DFT results

formula & space group & method & result & experiment \\
\hline
Ag$_{5}$RhBr$_{12}$ & C2/m & r2SCAN+rVV10 & formation energy from the elements -0.3 eV per atom & - \\
Y3C2 & R-3c & r2SCAN & magnetic moment per atom 0.2 μB/atom & - \\
Yb$_{2}$Te$_{4}$SO$_{14}$ & P$\bar{1}$ & r2SCAN & splitting between the top valence band and the next same-spin band 0.03 eV & - \\
Cu2GaSe2S & Cc & r2SCAN & plasma frequency ω$_{p}$ 2.63 eV; rms electron group velocity at E$_{F}$ 3.31 ×10⁵ m/s; product of electrical resistivity ρ and carrier mean free path λ 25.1 ×10⁻¹⁶ Ω m²; smallest principal plasma frequency 2.22 eV; max. plasma freq. 3.04 eV; resistivity–mean free path product along the best axis 18.1 ×10⁻¹⁶ Ω m² & - \\
Ag$_{2}$CO$_{3}$ & P2$_{1}$/m & HSE06 & calculated energy band gap 1.9 eV & band gap = 2.5 eV (monoclinic) \\
CsP3O8 & P-3 & r2SCAN & calculated minimum direct band gap 6.09 eV & - \\
CsTl$_{3}$Cl$_{4}$ & Cmmm & r2SCAN with spin–orbit coupling & SOC-induced valence-band spin splitting 0.00 meV; k-linear spin-splitting coefficient of the valence band 0.00 eV Å; spin splitting Δ$_{CB}$ 0.00 meV; conduction-band spin-splitting coefficient α 0.00 eV Å & - \\
CaCoGe$_{2}$ & Cmcm & r2SCAN & magnitude of the Co quadrupole coupling constant 4.03 MHz; highest Co NQR frequency 0.805 MHz & - \\
TaV$_{2}$Fe$_{3}$ & P4/mmm & r2SCAN & imaginary part of the interband dielectric function at 3 eV 22; imaginary part of the interband dielectric function at 5 eV 9.9 & - \\
Li2BaSrH6 & Fm-3m & r2SCAN & formation energy from the elements -0.6 eV per atom & - \\
Sc$_{2}$HfRu$_{2}$ & Cmmm & r2SCAN & worst-axis resistivity scaling figure of merit ρ$_{0}$ × λ 25.0 ×10⁻¹⁶ Ω m² & - \\
BaCo$_{3}$V$_{2}$O$_{8}$(OH)$_{2}$ & R$\bar{3}$m & r2SCAN+U & conduction-band effective mass 13.00 m_0 & - \\